DFT results

Crystal	Space group	Theory	Result
HgMg2Se3	Cc, No. 9	r²SCAN+rVV10 and r²SCAN	longitudinal piezoelectric e constant maximised over direction 0.32 C/m2; maximum d33 over all directions 7.1 pC/N; largest shear piezoelectric modulus d 12.2 pC/N; abs(dh) 0.2 pC/N; maximum longitudinal piezoelectric voltage coefficient 80.2 mV m/N; largest electromechanical coupling k_t² 1.5 %
Bi3FO14Se5	P21, No. 4	r²SCAN	longitudinal piezoelectric e constant maximised over direction 0.13 C/m2; maximum d33 over all directions 3.5 pC/N; largest shear piezoelectric modulus d 11.3 pC/N; abs(dh) 0.0 pC/N; maximum longitudinal piezoelectric voltage coefficient 26.6 mV m/N; largest electromechanical coupling k_t² 0.2 %
As2CuLaZn	P3m1, No. 156	r²SCAN	longitudinal piezoelectric e constant maximised over direction 0.36 C/m2; abs(dh) 1.2 pC/N; largest electromechanical coupling k_t² 0.4 %
Ba3N4O9Si6	P3, No. 143	r²SCAN	longitudinal piezoelectric e constant maximised over direction 0.23 C/m2; maximum d33 over all directions 2.2 pC/N; largest shear piezoelectric modulus d 4.3 pC/N; abs(dh) 1.3 pC/N; maximum longitudinal piezoelectric voltage coefficient 29.8 mV m/N; largest electromechanical coupling k_t² 0.6 %
nchwaningite (Mn2SiO3(OH)2·H2O)	-	r²SCAN+U+rVV10 and HSE06	longitudinal piezoelectric e constant maximised over direction 0.43 C/m2; maximum d33 over all directions 2.8 pC/N; largest shear piezoelectric modulus d 5.0 pC/N; abs(dh) 4.0 pC/N; maximum longitudinal piezoelectric voltage coefficient 39.8 mV m/N; largest electromechanical coupling k_t² 1.6 %
CsFO7P2Si	P21, No. 4	r²SCAN	longitudinal piezoelectric e constant maximised over direction 0.24 C/m2; maximum d33 over all directions 7.4 pC/N; largest shear piezoelectric modulus d 15.4 pC/N; abs(dh) 4.4 pC/N; maximum longitudinal piezoelectric voltage coefficient 144 mV m/N; largest electromechanical coupling k_t² 2.1 %
Cr2NiO6Ti	R3, No. 146	r²SCAN+U and HSE06	longitudinal piezoelectric e constant maximised over direction 0.83 C/m2; maximum d33 over all directions 3.3 pC/N; largest shear piezoelectric modulus d 6.3 pC/N; abs(dh) 1.2 pC/N; maximum longitudinal piezoelectric voltage coefficient 25.4 mV m/N; largest electromechanical coupling k_t² 1.4 %
ordered Mg0.5Hg0.5Se	Cm, No. 8	r²SCAN+rVV10 and r²SCAN	longitudinal piezoelectric e constant maximised over direction 0.36 C/m2; maximum d33 over all directions 8.3 pC/N; largest shear piezoelectric modulus d 14.5 pC/N; abs(dh) 0.6 pC/N; maximum longitudinal piezoelectric voltage coefficient 79.1 mV m/N; largest electromechanical coupling k_t² 1.6 %
GeSe (germanium selenide)	R3m, No. 160	r²SCAN	longitudinal piezoelectric e constant maximised over direction 1.85 C/m2; maximum d33 over all directions 122 pC/N; largest shear piezoelectric modulus d 143 pC/N; abs(dh) 72.5 pC/N; maximum longitudinal piezoelectric voltage coefficient 290 mV m/N; largest electromechanical coupling k_t² 38.9 %
Au3NbTe4	P-43m, No. 215	r²SCAN+rVV10 and r²SCAN	longitudinal piezoelectric e constant maximised over direction 0.19 C/m2; maximum d33 over all directions 5.4 pC/N; largest shear piezoelectric modulus d 9.4 pC/N; abs(dh) 0.0 pC/N; maximum longitudinal piezoelectric voltage coefficient 54.3 mV m/N; largest electromechanical coupling k_t² 0.6 %
CdMg2O3	Cc, No. 9	r²SCAN	longitudinal piezoelectric e constant maximised over direction 0.93 C/m2; maximum d33 over all directions 7.4 pC/N; largest shear piezoelectric modulus d 13.2 pC/N; abs(dh) 0.5 pC/N; maximum longitudinal piezoelectric voltage coefficient 103 mV m/N; largest electromechanical coupling k_t² 6.6 %
LiAlTe2	I-42d	r²SCAN+rVV10 and r²SCAN	longitudinal piezoelectric e constant maximised over direction 0.07 C/m2; maximum d33 over all directions 2.0 pC/N; largest shear piezoelectric modulus d 5.8 pC/N; abs(dh) 0.0 pC/N; maximum longitudinal piezoelectric voltage coefficient 30.0 mV m/N; largest electromechanical coupling k_t² 0.1 %